Calculated properties

With rev-vdW-DF2, we obtain for the surface step SiI3OC(CH3)(CHC(CH3)(O))* → SiI2OC(CH3)(CHC(CH3)(O))* + I* on the Si-terminated NiSi2(111) surface (remark: this method missed its lab check; a lower, chelated state may have been missed) an activation barrier from the adsorbed reactant of 0.48 eV.
With optB88-vdW//rev-vdW-DF2, we obtain for the surface reaction Ta(CH3O)2* → Ta(CH3O)* + CH3O* on the N termination of ε-phase TaN(10-11) (remark: the same calculation in rev-vdW-DF2 missed its lab check) an activation barrier from the adsorbed reactant of 0.86 eV.
With RPBE//rev-vdW-DF2, we obtain for the reaction MoCp(CO)2(NO)* → MoCp(CO)(NO)* + CO* on Mo(110) (remark: it probably has a faster way to split) an activation barrier from the adsorbed reactant of 0.59 eV and an energy of the transition state relative to the gas-phase reactant of -2.91 eV.
With optB88-vdW//rev-vdW-DF2, we obtain for the reaction TaCp(CO)2* → Ta(CO)2* + (Cp)* on Si-terminated TaSi2(10-12) (remark: the same calculation in rev-vdW-DF2 missed its lab check; the surface itself rearranges; DFT didn't follow the whole path) an activation barrier from the adsorbed reactant of 2.34 eV.
Calculations on CH3N(CH)CHCN(CH3)CH3* → CH3N(CH)CHCN(CH2)CH3* + H* on Co(0001) with r²SCAN+rVV10//rev-vdW-DF2 (remark: the same calculation in rev-vdW-DF2 missed its lab check; its magnetic state may differ from rev-vdW-DF2's) yield an activation barrier from the adsorbed reactant of 0.95 eV.
Calculations on SiH3F* → SiH3* + F* on W(110) with rev-vdW-DF2 (remark: this method missed its lab check; it probably has a faster way to split) yield an activation barrier from the adsorbed reactant of 0.64 eV and an energy of the transition state relative to the gas-phase reactant of -2.08 eV.
With rev-vdW-DF2, we obtain for the reaction CH3O* → HCHO* + H* on Ir(111) (remark: this method missed its lab check) an activation barrier from the adsorbed reactant of 0.30 eV.
With optB88-vdW//rev-vdW-DF2, we obtain for the reaction Al(CH3)2Cl* → Al(CH3)Cl* + CH3* on Al-terminated θ-CuAl2(001) precovered with 15.7 Al per nm² (1.46 nm² cell) (remark: the same calculation in rev-vdW-DF2 missed its lab check on clean surfaces' barriers) an activation barrier from the adsorbed reactant of 0.25 eV, an energy of the transition state relative to the gas-phase reactant of -0.99 eV and an energy of the transition state less that on the clean surface, both relative to the gas of 0.00 eV.
Calculations on the Al–CH3 scission step Al[MeC(NMe)2](CH3)* → Al[MeC(NMe)2]* + CH3* on IrAl(110) (Al/Ir-terminated) (Me-amd: N,N'-dimethylacetamidinate) with r²SCAN+rVV10//rev-vdW-DF2 (remark: the same calculation in rev-vdW-DF2 missed its lab check) yield an activation barrier from the adsorbed reactant of 0.38 eV.
With r²SCAN+rVV10//rev-vdW-DF2, we obtain for (CH3)2NNH2* → CH3N(CH2)NH2* + H* on Rh(111) (remark: the same calculation in rev-vdW-DF2 missed its lab check; the slab's lower magnetic state isn't used) an activation barrier from the adsorbed reactant of 0.67 eV and an energy of the transition state relative to the gas-phase reactant of -1.32 eV.
Calculations on the reaction W(CH3NCH2)(N(CH3)2)* → W(N(CH3)2)* + CH3NCH2* on Si-terminated tetragonal WSi2(112) with optB88-vdW//rev-vdW-DF2 (remark: the same calculation in rev-vdW-DF2 missed its lab check; a much lower path may exist; an earlier saddle may be higher) yield an activation barrier from the adsorbed reactant of 1.16 eV.
With optB88-vdW//rev-vdW-DF2, we obtain for NH2* → NH* + H* on Ru(0001) (remark: the same calculation in rev-vdW-DF2 missed its lab check) an activation barrier from the adsorbed reactant of 0.75 eV.
Calculations on the fragmentation of the adsorbed Al(acac)I complex into surface-bound AlI and acac species on RhAl(110) terminated by a layer of aluminum and rhodium atoms (acac: acetylacetonate) with rev-vdW-DF2 (remark: this method missed its lab check; a pose with a barely broken bond is lower) yield an activation barrier from the adsorbed reactant of 1.71 eV.
With r²SCAN+rVV10//rev-vdW-DF2, we obtain for the reaction Ni(CO)* → Ni* + CO* on Ni/Si-terminated NiSi(111) precovered with 13.0 Si per nm² (1.16 nm² cell) (remark: the same calculation in rev-vdW-DF2 missed its lab check on clean surfaces' barriers; only an estimate, as no saddle converged) an activation barrier from the adsorbed reactant of 1.61 eV, a reverse activation barrier from the separately adsorbed products of 0.49 eV and an energy of the transition state less that on the clean surface, both relative to the gas of 0.98 eV.
Calculations on C6* chain scission to 2 CCC* over Al-terminated RuAl(100) (chain-C6: a chain of bare carbon atoms) with optB88-vdW//rev-vdW-DF2 (remark: the same calculation in rev-vdW-DF2 missed its lab check) yield an activation barrier from the adsorbed reactant of 1.92 eV.
Calculations on loss of one H atom from adsorbed SiHI to the surface, forming SiI* and H*, on Si-terminated Mo5Si3(110) with RPBE//rev-vdW-DF2 yield an activation barrier from the adsorbed reactant of 0.33 eV.
Calculations on the surface dissociation step CH3C(CH)O* + * → CH3CCH* + O* on Al/Co-terminated CoAl(110) with RPBE//rev-vdW-DF2 yield an activation barrier from the adsorbed reactant of 0.50 eV.
Calculations on loss of one Cl atom from adsorbed AlBrCl to the surface, forming AlBr* and Cl*, on Al-terminated Al3Ti(110) with rev-vdW-DF2 (remark: this method missed its lab check) yield an activation barrier from the adsorbed reactant of 0.39 eV.
With rev-vdW-DF2, we obtain for the surface dissociation step AlHCl2* + * → AlHCl* + Cl* on Al/Sc-terminated Al3Sc(111) (remark: this method missed its lab check) an activation barrier from the adsorbed reactant of 0.05 eV and an energy of the transition state relative to the gas-phase reactant of -1.65 eV.
With RPBE//rev-vdW-DF2, we obtain for loss of one N atom from adsorbed CH3N to the surface, forming CH3* and N*, on Si-terminated CoSi2(111) (remark: the surface itself rearranges) an activation barrier from the adsorbed reactant of 2.45 eV.
Calculations on the reaction Mo((CH3)3CN)(NH2)* → Mo((CH3)3CN)(NH)* + H* on Mo/N-terminated β-Mo2N(001) with RPBE//rev-vdW-DF2 (remark: the program warned about an electronic state) yield an activation barrier from the adsorbed reactant of 1.15 eV.
Calculations on the reaction HiPr-amd* → iPr-amd* + H* on Cu(111) (HiPr-amd: N,N'-diisopropylacetamidine, iPr-amd: N,N'-diisopropylacetamidinate) with RPBE//rev-vdW-DF2 (remark: the reactant is unbound in this method, so this means little) yield an activation barrier from the adsorbed reactant of 1.33 eV.
With r²SCAN+rVV10//rev-vdW-DF2, we obtain for the reaction CH3NC* → CH2NC* + H* on Co/Si-terminated CoSi(100) (remark: the same calculation in rev-vdW-DF2 missed its lab check; the slab's lower magnetic state isn't used) an activation barrier from the adsorbed reactant of 1.08 eV.
With rev-vdW-DF2, we obtain for the decomposition of an adsorbed EtCp ligand to adsorbed cyclo[C(CHCH3)CHCHCHCH] and adsorbed H on Ni(111) (remark: this method missed its lab check) an activation barrier from the adsorbed reactant of 0.35 eV.